When Mg1 O4 W1 (#12) is calculated with r2SCAN, the formation energy per atom is -2.61 eV/atom. In experiments on Mg1 O4 W1 (P2/c), the formation enthalpy is -366.3 kcal/mol, or -2.647 eV/atom (298 K). When N3 Ti1 Y2 (#194) is calculated with r2SCAN, the formation energy per atom is -1.72 eV/atom.